Q: What does HSE06 give for the NpS$_2$(001) surface [#129] (14.9 Å thick film)?
A: The density of states within about 0.2 eV of the Fermi energy is 0.283 states/eV per atom, the spin polarization near the Fermi level is 50.10 % and the largest on-site spin moment is 3.523 μ_B.

Task: estimate the r2SCAN+rVV10 result for the (001) surface of Y3Co [Pnma] (15.4 Å film).
Answer: density of states within about 0.2 eV of the Fermi energy 1.225 states/eV per atom

Task: estimate the PBEsol result for the SrAuZn$_2$Sn(100) surface [#107] (4.4 Å thick film).
Answer: density of states within about 0.2 eV of the Fermi energy 0.430 states/eV per atom

Task: estimate the r2SCAN+rVV10 result for the Mo$_3$Co$_3$Al$_2$(10-10) surface [#155] (8.0 Å thick film).
Answer: density of states within about 0.2 eV of the Fermi energy 1.008 states/eV per atom

Task: estimate the HSE06 result for RuIrCu [P4/nmm].
Answer: density of states within about 0.2 eV of the Fermi energy 0.547 states/eV per atom

Task: estimate the HSE06 result for the RuCoCu$_2$(110) surface [#123] (3.5 Å thick film).
Answer: density of states within about 0.2 eV of the Fermi energy 0.386 states/eV per atom, spin polarization near the Fermi level -18.16 % and largest on-site spin moment 2.071 μ_B

Q: What does r²SCAN give for the MoAl(001) surface [#227] (7.7 Å thick film)?
A: The density of states within about 0.2 eV of the Fermi energy is 0.768 states/eV per atom.

Q: What does HSE06 give for the (110) surface of Rb2LaOsO6 [Fm-3m] (12.1 Å film)?
A: The density of states within about 0.2 eV of the Fermi energy is 0.377 states/eV per atom.

Q: What does HSE12s give for a slab cut parallel to the (110) plane of TiIrO$_4$ (~9 Å thick ({100} of the parent tetragonal lattice), outermost O replaced by S)?
A: The density of states within about 0.2 eV of the Fermi energy is 0.253 states/eV per atom.

Q: What does PBEsol give for Pt$_4$Ni$_3$Sn [#139]?
A: The density of states within about 0.2 eV of the Fermi energy is 1.234 states/eV per atom, the spin polarization near the Fermi level is -54.21 %, the VRH shear modulus G is 77.30 GPa, the VRH Young's modulus is 208.9 GPa, the elastic constant C$_{11}$ is 322.0 GPa and the elastic constant C$_{12}$ is 186.2 GPa.

Q: What does r²SCAN give for MgRuNiGa [F-43m]?
A: The density of states within about 0.2 eV of the Fermi energy is 0.376 states/eV per atom and the avg. Fermi velocity v$_F$ is 5.956 10⁵ m/s.

Task: estimate the PBEsol result for the (001) surface of NiCr2S4 [C2/m] (10.3 Å film).
Answer: density of states within about 0.2 eV of the Fermi energy 0.576 states/eV per atom, spin polarization near the Fermi level 7.02 % and largest on-site spin moment 2.115 μ_B

Task: estimate the HSE06 result for LaAuZn$_2$Ge [#107].
Answer: density of states within about 0.2 eV of the Fermi energy 0.344 states/eV per atom

Q: What does mTASK give for ZrTa$_2$Al$_4$ [#139]?
A: The density of states within about 0.2 eV of the Fermi energy is 0.249 states/eV per atom.

Task: estimate the r2SCAN+D3(BJ)+SOC result for the AuAg$_4$In(100) surface [#65] (8.2 Å thick film) (remark: doubtful).
Answer: density of states within about 0.2 eV of the Fermi energy 0.306 states/eV per atom

Q: What does HSE06 give for MnCo$_5$ [#123]?
A: The density of states within about 0.2 eV of the Fermi energy is 0.288 states/eV per atom, the spin polarization near the Fermi level is -30.96 % and the largest on-site spin moment is 3.683 μ_B.

Task: estimate the r²SCAN result for the CaPtGa$_2$(001) surface [#63] (10.4 Å thick film).
Answer: density of states within about 0.2 eV of the Fermi energy 0.429 states/eV per atom

Task: estimate the HSE06 result for IrNiCu$_4$ [#123].
Answer: density of states within about 0.2 eV of the Fermi energy 0.518 states/eV per atom

Q: What does r²SCAN give for the Pt$_2$Ag$_3$(001) surface [#139] (10.3 Å thick film)?
A: The density of states within about 0.2 eV of the Fermi energy is 0.420 states/eV per atom.

Q: What does r2SCAN+SOC give for the CaLa$_4$Zn$_5$(110) surface [#123] (5.2 Å thick film)?
A: The density of states within about 0.2 eV of the Fermi energy is 1.199 states/eV per atom.

Task: estimate the r2SCAN+SOC result for the ordered Hf$_{0.5}$Zr$_{0.375}$Ti$_{0.125}$(010) surface [#31] (12.6 Å thick film) (remark: doubtful).
Answer: density of states within about 0.2 eV of the Fermi energy 0.746 states/eV per atom

Q: What does LDA give for the Y$_3$AgZn$_2$(101) surface [#123] (10.1 Å thick film)?
A: The density of states within about 0.2 eV of the Fermi energy is 1.042 states/eV per atom.

Task: estimate the HSE12s result for the YHf$_4$Co$_5$(110) surface [#123] (8.9 Å thick film).
Answer: density of states within about 0.2 eV of the Fermi energy 0.443 states/eV per atom, spin polarization near the Fermi level 14.49 % and largest on-site spin moment 1.849 μ_B

Task: estimate the BEEF-vdW result for the (010) surface of Ru2Si [Pnma] (8.0 Å film).
Answer: density of states within about 0.2 eV of the Fermi energy 0.783 states/eV per atom